| formula | symmetry | case | functional | remark | surface formation energy [J m-2] |
|---|---|---|---|---|---|
| Zn3TeS2 | Cc, #9 | (101)-oriented surface | r²SCAN | - | 0.41 |
| franklinite (ZnFe2O4) | - | (100)-oriented surface | r²SCAN | may be polar | 1.26 |